Calculated properties

Calculations on a neutral Pt vacancy defect (next to 12 Pt) in Cu1 Pt3 (C2/m, no. 12) (36-atom simulation cell) with HSE06 yield a mean density of states in a window of roughly ±0.4 eV centred on E_F of 0.618 states/eV per atom.
Calculations on La5 Pb3 S1 (P6_3/mcm, no. 193) with LDA yield a mean density of states in a window of roughly ±0.4 eV centred on E_F of 0.693 states/eV per atom.
Calculations on Ag substituting for Ca in a sheet of CaMgSbI (1 in 8) with PBEsol yield a unit cell dimension a of 4.584 angstrom, an out-of-plane distance between the outermost atoms of 11.06 angstrom and a ΔA_atom/A_atom of -0.301 %.
With HSE06, we obtain for InGa5N4As2 (Cm) a mean density of states in a window of roughly ±0.4 eV centred on E_F of 0.034 states/eV per atom.